DFT results

Q: What does r²SCAN with spin–orbit coupling give for palladium telluride (Pd₃Te₂) (space group Cmcm) (r2SCAN-relaxed structure, a < c < b)?
A: The ballistic conductance per unit area across the (001) plane is 0.602 ×10¹⁵ S/m², the ballistic conductance per unit area across the (100) plane is 0.584 ×10¹⁵ S/m², the ballistic conductance per unit area across the (010) plane is 0.395 ×10¹⁵ S/m², the ballistic conductance per unit area across the (110) plane is 0.570 ×10¹⁵ S/m², the ballistic conductance per unit area across the (101) plane is 0.596 ×10¹⁵ S/m² and the ballistic conductance per unit area across the (011) plane is 0.580 ×10¹⁵ S/m².

Task: estimate the r²SCAN result for C14 MgZn₂ (DFT-r2SCAN optimised crystal structure).
Answer: ballistic conductance per unit area across the (0001) plane 0.428 ×10¹⁵ S/m², ballistic conductance per unit area across the (101̄0) plane 0.456 ×10¹⁵ S/m², ballistic conductance per unit area across the (112̄0) plane 0.467 ×10¹⁵ S/m² and ballistic conductance per unit area across the (101̄1) plane 0.466 ×10¹⁵ S/m²

Task: estimate the PBEsol result for Y₂Ni₂Ga intermetallic (space group Immm) (relaxed using the r2SCAN functional, a the shortest axis and c the longest).
Answer: ballistic conductance per unit area across the (111) plane 0.557 ×10¹⁵ S/m²

Task: estimate the HSE06 result for Sr₃In₁₁ intermetallic (space group Immm) (relaxed using the r2SCAN functional, a the shortest axis and c the longest).
Answer: ballistic conductance per unit area across the (001) plane 0.354 ×10¹⁵ S/m², ballistic conductance per unit area across the (100) plane 0.384 ×10¹⁵ S/m², ballistic conductance per unit area across the (010) plane 0.315 ×10¹⁵ S/m², ballistic conductance per unit area across the (110) plane 0.378 ×10¹⁵ S/m², ballistic conductance per unit area across the (101) plane 0.380 ×10¹⁵ S/m² and ballistic conductance per unit area across the (011) plane 0.344 ×10¹⁵ S/m²

Task: estimate the r²SCAN result for calcium cadmium germanide (CaCdGe) (space group P6̄2m) (DFT-r2SCAN optimised crystal structure) (remark: its Fermi surface is small, so slight doping could change this greatly).
Answer: ballistic conductance per unit area across the (0001) plane 0.0297 ×10¹⁵ S/m², ballistic conductance per unit area across the (101̄0) plane 0.0233 ×10¹⁵ S/m², ballistic conductance per unit area across the (112̄0) plane 0.0232 ×10¹⁵ S/m² and ballistic conductance per unit area across the (101̄1) plane 0.0285 ×10¹⁵ S/m²

Task: estimate the r²SCAN result for Na₂CdSn intermetallic (space group P6₃/mmc) (DFT-r2SCAN optimised crystal structure) (remark: its Fermi surface is small, so slight doping could change this greatly).
Answer: ballistic conductance per unit area across the (0001) plane 0.0123 ×10¹⁵ S/m², ballistic conductance per unit area across the (101̄0) plane 0.0351 ×10¹⁵ S/m², ballistic conductance per unit area across the (112̄0) plane 0.0350 ×10¹⁵ S/m² and ballistic conductance per unit area across the (101̄1) plane 0.0329 ×10¹⁵ S/m²

Task: estimate the PBEsol result for CsCl-type ruthenium monosilicide (remark: not checked against measurements).
Answer: ballistic conductance per unit area across the (001) plane 0.452 ×10¹⁵ S/m², ballistic conductance per unit area across the (110) plane 0.449 ×10¹⁵ S/m², ballistic conductance per unit area across the (111) plane 0.453 ×10¹⁵ S/m² and direction-averaged specific Sharvin conductance 0.450 ×10¹⁵ S/m²

Task: estimate the HSE06 result for lanthanum cobalt silicide (LaCoSi₃) (space group I4mm) (DFT-r2SCAN optimised crystal structure).
Answer: ballistic conductance per unit area across the (001) plane 0.362 ×10¹⁵ S/m², ballistic conductance per unit area across the (100) plane 0.434 ×10¹⁵ S/m², ballistic conductance per unit area across the (110) plane 0.447 ×10¹⁵ S/m², ballistic conductance per unit area across the (101) plane 0.434 ×10¹⁵ S/m² and ballistic conductance per unit area across the (111) plane 0.443 ×10¹⁵ S/m²

Task: estimate the PBEsol result for Au₂Bi intermetallic (space group Fd3̄m) (DFT-r2SCAN optimised crystal structure).
Answer: ballistic conductance per unit area across the (001) plane 0.292 ×10¹⁵ S/m², ballistic conductance per unit area across the (110) plane 0.308 ×10¹⁵ S/m² and ballistic conductance per unit area across the (111) plane 0.307 ×10¹⁵ S/m²

Q: What does LAK give for La2MgNi2 (space group P4/mbm) (r2SCAN structure)?
A: The ballistic conductance per unit area across the (001) plane is 0.476 ×10¹⁵ S/m², the ballistic conductance per unit area across the (100) plane is 0.381 ×10¹⁵ S/m², the ballistic conductance per unit area across the (110) plane is 0.382 ×10¹⁵ S/m², the ballistic conductance per unit area across the (101) plane is 0.476 ×10¹⁵ S/m² and the ballistic conductance per unit area across the (111) plane is 0.466 ×10¹⁵ S/m².

Task: estimate the r²SCAN with spin–orbit coupling result for WBe₁₂ intermetallic (space group I4/mmm) (DFT-r2SCAN optimised crystal structure).
Answer: ballistic conductance per unit area across the (001) plane 0.376 ×10¹⁵ S/m², ballistic conductance per unit area across the (100) plane 0.256 ×10¹⁵ S/m², ballistic conductance per unit area across the (110) plane 0.270 ×10¹⁵ S/m², ballistic conductance per unit area across the (101) plane 0.351 ×10¹⁵ S/m² and ballistic conductance per unit area across the (111) plane 0.336 ×10¹⁵ S/m²

Q: What does HSE06 give for Nb2Be17 (space group R-3m) (r2SCAN structure)?
A: The ballistic conductance per unit area across the (0001) plane is 0.515 ×10¹⁵ S/m², the ballistic conductance per unit area across the (101̄0) plane is 0.480 ×10¹⁵ S/m², the ballistic conductance per unit area across the (112̄0) plane is 0.477 ×10¹⁵ S/m² and the ballistic conductance per unit area across the (101̄1) plane is 0.497 ×10¹⁵ S/m².

Q: What does r²SCAN with spin–orbit coupling give for La₃Ni₃Zn intermetallic (space group Cmcm) (relaxed using the r2SCAN functional, a the shortest axis and c the longest)?
A: The ballistic conductance per unit area across the (001) plane is 0.323 ×10¹⁵ S/m², the ballistic conductance per unit area across the (100) plane is 0.431 ×10¹⁵ S/m², the ballistic conductance per unit area across the (010) plane is 0.284 ×10¹⁵ S/m², the ballistic conductance per unit area across the (110) plane is 0.414 ×10¹⁵ S/m², the ballistic conductance per unit area across the (101) plane is 0.428 ×10¹⁵ S/m² and the ballistic conductance per unit area across the (011) plane is 0.317 ×10¹⁵ S/m².

Task: estimate the r²SCAN result for barium platinum antimonide (BaPtSb) (space group P6̄m2) (DFT-r2SCAN optimised crystal structure) (remark: without dispersion, so weakly bound layers or chains may lie too far apart).
Answer: ballistic conductance per unit area across the (0001) plane 0.157 ×10¹⁵ S/m², ballistic conductance per unit area across the (101̄0) plane 0.486 ×10¹⁵ S/m², ballistic conductance per unit area across the (112̄0) plane 0.500 ×10¹⁵ S/m² and ballistic conductance per unit area across the (101̄1) plane 0.405 ×10¹⁵ S/m²

Q: What does r²SCAN with spin–orbit coupling give for AlB2-type lutetium diboride (DFT-r2SCAN optimised crystal structure)?
A: The ballistic conductance per unit area across the (0001) plane is 0.620 ×10¹⁵ S/m², the ballistic conductance per unit area across the (101̄0) plane is 0.708 ×10¹⁵ S/m², the ballistic conductance per unit area across the (112̄0) plane is 0.705 ×10¹⁵ S/m² and the ballistic conductance per unit area across the (101̄1) plane is 0.693 ×10¹⁵ S/m².

Task: estimate the LAK result for β-Ta2H (space group C222) (r2SCAN structure, axes a < b < c).
Answer: ballistic conductance per unit area across the (001) plane 0.733 ×10¹⁵ S/m², ballistic conductance per unit area across the (100) plane 0.883 ×10¹⁵ S/m², ballistic conductance per unit area across the (010) plane 0.741 ×10¹⁵ S/m², ballistic conductance per unit area across the (110) plane 0.818 ×10¹⁵ S/m², ballistic conductance per unit area across the (101) plane 0.827 ×10¹⁵ S/m² and ballistic conductance per unit area across the (011) plane 0.786 ×10¹⁵ S/m²